## regular Zn–O bond near the interface between amorphous InGaZn₄O₇ and amorphous HfO₂ on top of it, 1.9 Å into the amorphous InGaZn4O7 from interface 2, total charge 0, reaction: among the atoms of Zn-O + HF, a step that breaks Zn-O, Zn-F, O-Hf, Hf-O and O-H and forms Zn-F, O-Hf, O-H and Hf-O
HSE06 results
remark: one path at one site in one model; a more direct path may be much lower; may include a change elsewhere in the stack; not checked against measurements
ETS relative to neutral site + HF(g): 0.30 eV

## O vacancy near the interface of m-HfO₂(001) on a-SiO₂, 2.2 Å into the amorphous SiO2 from interface 1, total charge 0, reaction: among the atoms of Si-Si + HF, a step that breaks Hf-F, O-Si, Si-F, Si-O and Si-H and forms Si-H and Si-F
HSE06 results
remark: one path at one site in one model; a more direct path may be much lower; not checked against measurements
ETS relative to neutral site + HF(g): -1.07 eV

## regular Al–O bond near the interface between amorphous In₃GaZn₂O₈ and amorphous Al₂O₃ on top of it, 0.0 Å into the amorphous Al2O3 from interface 1, total charge 0, reaction: among the atoms of Al-O + HF, a step that breaks Zn-O, Zn-O, O-H, O-Al and Al-O and forms Ga-O, Zn-O, Zn-O, Zn-O, O-H and Al-O
HISS results
remark: one path at one site in one model; a more direct path may be much lower; may include a change elsewhere in the stack; not checked against measurements
ETS relative to neutral site + HF(g): 0.75 eV

## regular Zn–O bond near the interface between amorphous In₃GaZn₂O₈ and amorphous HfO₂ on top of it, 0.9 Å into the amorphous HfO2 from interface 1, total charge 0, reaction: among the atoms of Zn-O + HF, a step that breaks O-H and Hf-O and forms Zn-O, O-Hf and O-H
r²SCAN results
remark: one path at one site in one model; a more direct path may be much lower; more than one step, with one saddle converged; not checked against measurements
ETS relative to neutral site + HF(g): 0.21 eV

## a regular Hf-O bond near the interface of amorphous HfO2 on amorphous In2O3, 2.0 Å into the amorphous HfO2 from interface 1, total charge 0, reaction: among the atoms of Hf-O + HF, a step that breaks In-O, In-O, In-O, In-O, In-O, Hf-O, Hf-O, Hf-F, Hf-O, Hf-O and Hf-F and forms In-O, In-O, In-O, In-O, Hf-O, Hf-O, Hf-F, Hf-F, Hf-O and Hf-O
RPBE results
remark: one path at one site in one model; a more direct path may be much lower; may include a change elsewhere in the stack; not checked against measurements
ETS relative to neutral site + HF(g): 1.53 eV